{"formula": "substitutional Sn on an In site with added H near the amorphous HfO2/amorphous In2O3 interface", "case": "0.3 Å into the amorphous In2O3 from interface 1", "xc": "HSE06", "remark": "one site in one model; shallow levels aren't counted; its depth differs with its charge", "most stable charge state over the full EF range of the a-In2O3 bandgap [e]": 2}